Q: What does HSE06 give for Ca<sub>6</sub>Si<sub>2</sub>SO (#12) (remark: doubtful: the cell and its end members may not have kept one structure)?
A: The energy of mixing ΔE<sub>mix</sub> (reference states: Ca<sub>3</sub>SiO and Ca<sub>3</sub>SiS, both in space group Imma) is 38.07 meV per atom.